First-principles data

DFT-HSE06 run on KIrF6 (potassium iridium fluoride), slab cut parallel to the (11-20) plane, thickness: approx. 8 Å, indexing: ordered cell, substitution: Br for outermost F (remark: doubtful: the cells may be in different spin or electronic states, so their differences needn't come from the stated change) finished: electron affinity (EA) = 5.72 eV
DFT-r2SCAN run on SrRuOsO6 (strontium ruthenium osmium oxide) (P312, no. 149), (11-20) face, 7.9 Å thick layer (remark: doubtful) finished: electron affinity (EA) = 5.03 eV
DFT-HSE06 run on NaGaSi (P63/mmc), (11-20) surface, 4.1 Å film finished: electron affinity (EA) = 2.43 eV
HSEsol run on CaLaCuTe3 (calcium lanthanum copper telluride) (P21/m, no. 11), (001) face, 9.6 Å thick layer finished: electron affinity (EA) = 3.70 eV
r2SCAN+D4 run on CdZn2Te3 (cadmium zinc telluride) (Imm2, no. 44), (010) face, 6.6 Å thick layer finished: electron affinity (EA) = 3.67 eV
DFT-PBEsol run on In2Al2N3P (P3m1, no. 156), (11-20) face, 8.5 Å thick layer finished: electron affinity (EA) = 4.28 eV
r2SCAN+D3(BJ) run on ordered HfSSe0.6Te0.4 (Cm, no. 8), 2D slab, 1 layer thick finished: electron affinity (EA) = 4.79 eV
DFT-r2SCAN run on Sr2Nb2O7 (strontium niobium oxide) (C2/m, no. 12), (110) face, 11.2 Å thick layer finished: electron affinity (EA) = 1.88 eV